Simulation summary

Formula & Symmetry & Case & Method & Result \\
\hline
Ga2O3 & R3m & -1% biaxial strain in the (0001) plane & BEEF-vdW & energy relative to the unstrained cell 3.198 meV/atom; mean in-plane stress, positive in tension -4.536 GPa \\
lithium indium telluride & P$\bar{3}$m1, no. 164 & +1.5% uniaxial strain along [11-20], other dimensions held & r²SCAN & energy relative to the unstrained cell 1.284 meV/atom; uniaxial stress, positive in tension 0.977 GPa \\